Simulation summary

HSE06 predicts that RhBa (P6_3/mmc) has an energy of formation of -0.23 eV per atom.